Simulation summary

[PBEsol ΔSCF on r2SCAN+rVV10 geometries] hydroxylated α-Al2O3(0001), with 15.3 bridging OH per nm², C atom (in a molecule with no bond to the surface; bonded to 2 H and 2 C; one of 2 alike) of intact adsorbed trimethyl(pyrrolidino)silane, coverage 0.73 per nm² (remark: its lab check passed, but had no case like this): core-level C 1s binding energy (from the vacuum level of the adsorbate-free surface, calibrated to one measured line) = 289.53 eV
[PBEsol ΔSCF on r2SCAN+rVV10 geometries] clean (-111)-oriented monoclinic HfO2 surface, C atom (in C9H17N2Zr; bonded to H, 2 C and Zr; one of 5 alike) of the adsorbed product of the step ZrCp(NMe2)3 → Zr(C5H5)(NMe2)2* + NMe2*, coverage 0.76 per nm² (remark: its lab check passed, but had no case like this; the product may have lower forms): core-level C 1s binding energy (from the vacuum level of the adsorbate-free surface, calibrated to one measured line) = 290.24 eV
[r2SCAN ΔSCF on r2SCAN+rVV10 geometries] hydroxylated anatase TiO2(001) at a terminal OH coverage of 4.7 nm⁻², C atom (bonded to 3 H and C) of intact adsorbed MeCHO, coverage 0.78 per nm² (remark: the real surface's full reconstruction is left out; at best metastable, as a reacted form is lower): core-level C 1s binding energy (from the vacuum level of the adsorbate-free surface, calibrated to one measured line) = 291.24 eV
[r2SCAN ΔSCF on r2SCAN+rVV10 geometries] low-cristobalite SiO2 (101) facet terminated by single silanols at 4.9/nm², C atom (in C2H6AlO; bonded to 3 H and O) of the adsorbed product of the step O-AlMe2* + N2O → O-AlMe(OMe)* + N2 (earlier: AlMe3 monomer binds at O-H and loses Me as CH4), coverage 0.61 per nm² (remark: its lab check passed, but had no case like this; the product may have lower forms): core-level C 1s binding energy (from the vacuum level of the adsorbate-free surface, calibrated to one measured line) = 291.87 eV
[r2SCAN ΔSCF on r2SCAN+rVV10 geometries] bare β-Si3N4(0001), C atom (in C10H29N5Ta; bonded to 3 H and N; C-N 1.46 Å; one of 7 alike) of reacted Ta(NMe2)5 (split into C8H23N4Ta (on N and Si), H (on N) and C2H6N (on Si)), coverage 0.67 per nm² (remark: its lab check passed, but had no case like this; the surface is metastable, as it has a lower form; other products may be lower): core-level C 1s binding energy (from the vacuum level of the adsorbate-free surface, calibrated to one measured line) = 291.52 eV